{"formula": "bare wurtzite ZnO(10-10)", "case": "ordered monolayer of the carboxylic acid C11H5F17O2 (R-COOH → RCOO* + H*, R = 1H,1H,2H,2H-perfluorodecyl, H* on a surface anion), 2.98 molecules per nm², 1 per cell", "xc": "rev-vdW-DF2", "number of gauche defects in the tails [per cell]": 0, "average number of bonds formed with the substrate [per molecule]": 2, "mean bonding distance between oxygen in the molecule and zinc in the surface [Å]": 2.01}
{"formula": "bare WC(0001), ending in W", "case": "ordered monolayer of the amine C8H19N (R-NH2 → RNH2*, R = octyl), 3.9 molecules per nm², 2 per cell", "xc": "rev-vdW-DF2", "number of gauche defects in the tails [per cell]": 0, "average number of bonds formed with the substrate [per molecule]": 1, "mean bonding distance between nitrogen in the molecule and tungsten in the surface [Å]": 2.33}